Simulation summary

Compound & System & Method & Remark & Bader charge of F (ground state) [e] & Bader charge of F (with the core hole, counting its charge) [e] & Adsorbate's gain of Bader electrons with the core hole (which overstates the charge transfer) & Range of the initial-state F 1s shifts over the like atoms (highest less lowest) [eV] \\
\hline
hydroxylated (-111) surface of monoclinic ZrO2 with 4.5 bridging OH groups per nm² & F atom (bonded to Zr of the surface; accepting an H bond from O; one of 2 alike) of reacted ClF3 (split into ClF (on O) and 2 × F (on Zr)), 0.75 nm⁻² coverage & r2SCAN on r2SCAN+rVV10 geometries & other products may be lower & -0.74 & 0.00 & 0.22 & 0.07 \\